DD-PBE0 on HSE06 geometries predicts that a defect pair of substitutional Zn on the Al site and substitutional Zn on the Al site in aluminum nitride (charge +1, spin 3/2, about Cs symmetry, nucleus: Al with 4 N at 1.87 to 1.91 Å, 1.91 Å from the atom with the most spin, mean of 2 alike, the lower in isotropic coupling's size of 2 such) has a ²⁷Al nuclear quadrupole coupling constant (NQCC) of 4.84 MHz and a spin density integrated over the atom's Voronoi cell of -0.003 electrons.
DD-PBE0 on HSE06 geometries gives a Ta interstitial defect in alpha-alumina (R3̄c) (charge +1, spin 1, about S6 symmetry, nucleus: Al with 6 O at 1.79 to 2.23 Å, 2.3 Å from the atom with the most spin, mean of 2 alike) a ²⁷Al nuclear quadrupole coupling constant (NQCC) of -13.8 MHz and a spin density integrated over the atom's Voronoi cell of 0.023 electrons.
DD-PBE0 on HSE06 geometries gives a defect pair of substitutional Mn on the Ga site and substitutional Al on the Ga site in gallium nitride (charge -1, spin 5/2, about C1 symmetry, nucleus: Al with 4 N at 1.85 to 1.91 Å, part of the defect, 3.18 Å from the atom with the most spin) a ²⁷Al nuclear quadrupole coupling constant (NQCC) of -3.93 MHz and a spin density integrated over the atom's Voronoi cell of 0.011 electrons.